First-principles data

1. aqueous oxidation of the Si-H bond of Si(OSiH3)3-H (a cluster model of silicon's native oxide) by HOCl, multistep oxidation in 1 M etchant with 3 extra explicit solvent waters: ωB97M-V/C-PCM//B3LYP-D4 (remark: this method missed its lab check; the change with temperature is unreliable) log10 of the Eyring rate per bond in s⁻¹ (80 °C, 1 mol/L of etchant) -8.6